Simulation summary

r2SCAN + spin-orbit coupling predicts that Sc2S3 in C2/m has a undoped conductivity over relaxation time (best conducting, 600 K) of 2.9e-05 ×10¹⁸ per Ω m s, a undoped conductivity over relaxation time (best conducting, 900 K) of 0.0037 ×10¹⁸ per Ω m s, a undoped conductivity over relaxation time (second, 600 K) of 2.4e-05 ×10¹⁸ per Ω m s, a undoped conductivity over relaxation time (second, 900 K) of 0.0032 ×10¹⁸ per Ω m s, a undoped conductivity over relaxation time (third, 600 K) of 2.2e-05 ×10¹⁸ per Ω m s and a undoped conductivity over relaxation time (third, 900 K) of 0.0031 ×10¹⁸ per Ω m s.
r2SCAN + spin-orbit coupling predicts that HgP2 in R3m (remark: The undoped crystal's own electrons and holes change the coefficient by 10 μV/K or more up to 10¹⁸ per cm³ at 600 K and up to 10¹⁹ at 900 K, and the second set's often at heavier doping and lower temperature too. Those values, of which some even have their sign reversed, hang on the gap, and on giving electrons and holes the same relaxation time. r2SCAN usually makes a gap too narrow. HSE06 gives these bands a gap of 0.66 eV) has a undoped conductivity over relaxation time (a, 600 K) of 0.085 ×10¹⁸ per Ω m s, a undoped conductivity over relaxation time (a, 900 K) of 1.3 ×10¹⁸ per Ω m s, a undoped conductivity over relaxation time (c, 600 K) of 0.031 ×10¹⁸ per Ω m s and a undoped conductivity over relaxation time (c, 900 K) of 0.50 ×10¹⁸ per Ω m s.
r2SCAN + spin-orbit coupling predicts that TlBr2 in Pnna has a undoped conductivity over relaxation time (900 K) of 0.00017 ×10¹⁸ per Ω m s.
r2SCAN + spin-orbit coupling gives CdGaAsS in R3m (remark: The undoped crystal's own electrons and holes change the coefficient by 10 μV/K or more up to 10¹⁸ per cm³ at 900 K, and the second set's often at heavier doping and lower temperature too. Those values hang on the gap, and on giving electrons and holes the same relaxation time. r2SCAN usually makes a gap too narrow. HSE06 gives these bands a gap of 1.30 eV) a undoped conductivity over relaxation time (a, 600 K) of 0.00044 ×10¹⁸ per Ω m s, a undoped conductivity over relaxation time (a, 900 K) of 0.016 ×10¹⁸ per Ω m s, a undoped conductivity over relaxation time (c, 600 K) of 0.00024 ×10¹⁸ per Ω m s and a undoped conductivity over relaxation time (c, 900 K) of 0.0091 ×10¹⁸ per Ω m s.